formula & symmetry & theory & result \\
\hline
C14H10Cl2Fe2O4Si & #15 & r²SCAN+rVV10 & formation energy per atom -0.3 eV atom⁻¹ \\
MnIr5Al4 & #123 & r2SCAN & magnetic moment 0.0 μB/atom \\
titanium(IV) iodate & #2 & r²SCAN+SOC & valence-band spin-splitting energy 0.00 meV; valence-band spin-splitting coefficient α 0.00 eV Å; energy separation of the spin-split conduction bands 0.00 meV; conduction-band spin-splitting constant α 0.00 eV Å \\
C9H12N2O7S & #2 & r²SCAN+rVV10 shifted to the HSE06 gap & static refractive index n(0) 1.71; high-frequency dielectric constant 2.91; refractive index n (λ = 589 nm) 1.74; zero-frequency electronic birefringence Δn(0) 0.316; birefringence value (Δn) at λ = 589 nm 0.354; Abbe number Vd 25 \\